At the rev-vdW-DF2 level, rhombohedral GaInSe₂ (No. 160) (uniaxial strain ∥ [1-100]: +4.5%, transverse dimensions constant) shows a lowest zone-center optical phonon frequency (negative if imaginary) of 42.68 cm-1.

At the PBEsol level, MnCr2O4 (Fd-3m) shows a ρ of 5.110 g/cc, an average nearest-neighbor distance ⟨d_NN⟩ of 1.983 Å, a unit-cell edge length a of 8.337 Å and an average distance from the Mn site to its 4 nearest neighbors of 1.995 Å. As measured, MnCr2O4 (Fd-3m) has a density of 4.97 g/cm³ (cubic, 293 K) and a = 8.453 Å (spinel).